Calculated properties

| Formula | Space group | Case | Theory | Result |
|---|---|---|---|---|
| InCoY | C2/m, monoclinic | - | r2SCAN+rVV10 | density of states within about 0.2 eV of the Fermi energy 0.862 states/eV per atom |
| RuKO3 | R-3, rhombohedral | ε_biax = +1.5% in the (0001) plane | DFT (PBEsol) | strain-induced change in total energy 5.150 meV atom⁻¹; avg. in-plane stress (+ = tension) 4.290 GPa |
| Au4NbMg3 | P4/mmm, tetragonal | ε_biax = +2% in the (001) plane | HSE06 hybrid DFT | strain-induced change in total energy 4.712 meV atom⁻¹; avg. in-plane stress (+ = tension) 2.060 GPa |
| B4P3As | I-42m, tetragonal | uniaxial strain ∥ [001]: -1% | HSE06 hybrid DFT | calculated lowest direct bandgap 1.913 eV |